Q: What does r2SCAN give for an extra Rh atom in amorphous Ge2As3Se5 (charge +2, mean over cells' lowest sites) (remark: this method missed its lab check; a learned potential made the glass; the guest binds to a flaw of the glass in some cells; charge or spin leaves the guest in some cells; an electronic state is unsure)?
A: The distance from Rh to its nearest neighbor is 2.43 Å.

Task: estimate the r2SCAN result for an extra Rh atom in amorphous SiO2 with one OH group to six Si (charge -1, mean over cells' lowest sites) (remark: this method missed its lab check; the glass is a bond-switching model).
Answer: distance from Rh to its nearest neighbor 1.68 Å